Computed values

formula & functional & result \\
\hline
HfO$_{2}$:Ti with a 3-fold V$_{O}$ beside the dopant (Δμ(O) = −3 eV) & VASP (PBEsol, Makov-Payne) & trap depth of the first electron 1.45 eV; E$_{rel}$ (first electron) 0.955 eV; BE 0.485 eV \\
vacancy (CN = 4 site) neighboring Zr and Al (Y$_{2}$O$_{3}$ host, Δμ(O) = −4 eV) & our DFT code (r²SCAN, Freysoldt) & trap depth of the first electron 2.21 eV; E$_{rel}$ (first electron) 0.981 eV; U (correlation energy) 0.840 eV \\
threefold vacancy beside Ti and Nb in ZrO2 at Δμ(O) = −4 eV & VASP (PBEsol, Makov-Payne) & trap depth of the first electron 1.54 eV; E$_{rel}$ (first electron) 0.724 eV; optical trap energy of the first electron 2.27 eV; U (correlation energy) 0.539 eV; BE 0.0321 eV \\